Simulation summary

r²SCAN with HSE06 band edges run on double perovskite Sr₂YSbO₆, Sb vacancy defect (v(Sb)) (remark: further charges may be stable) finished: (-1/-4) transition level above the valence band = 2.49 eV, (-1/-4) transition level below the conduction band = 3.28 eV, (-4/-5) transition level above the valence band = 2.76 eV, (-4/-5) transition level below the conduction band = 3.01 eV
PBE0 run on alpha-quartz silicon dioxide (space group P3₂21), H–H complex (Hᵢ–Hᵢ) (remark: the host may rearrange around H_i–H_i(-2)) finished: (0/-2) transition level above the valence band = 7.69 eV
r²SCAN+rVV10 run on C₆H₁₂ClCuNO₅ (010) surface (space group Cc), terminated by H over Cl, O, CuCH₂, H, OH, N, O, C, C and C₂H₂ finished: vertical relaxation of surface hydrogen (negative towards the centre of the slab) = 0.03 Å
DFT (r2SCAN) run on Nb₂Cr₂C₃ (space group C2/m) finished: minimum chromium–carbon bond distance d_min = 1.96 Å, minimum niobium–carbon bond distance d_min = 2.16 Å
DFT (r2SCAN) run on Co₂GaAl (001) surface (space group P4/mmm), terminated by a half layer of Co over GaAl finished: WF = 4.25 eV
r²SCAN with HSE06 band edges run on lanthanum oxytelluride (La₂O₂Te) (space group I4/mmm), Te-on-O antisite (Te(O)), in the growth that favours it most finished: formation energy at the VBM for charge state +2 = 4.17 eV, formation energy at the VBM for charge state +1 = 4.42 eV, formation energy at the VBM for charge state 0 = 4.73 eV
DFT (r2SCAN) run on Y₂Mg₁₇ (0001) surface (space group R3̄m), terminated by Y₂Mg₆ over Mg finished: WF = 3.89 eV
DD-RSH-CAM run on tetragonal BTO (space group P4mm), As incorporated on the O sublattice (As(O)), site 1b at 0.5 0.5 0.04 (remark: further charges may be stable; By its imaginary polar vibration the perfect crystal would distort at 0 K, and these numbers are for the undistorted form) finished: (+3/+1) transition level above the valence band = 2.96 eV, (+3/+1) transition level below the conduction band = 1.38 eV, (+1/-1) transition level above the valence band = 2.98 eV, (+1/-1) transition level below the conduction band = 1.36 eV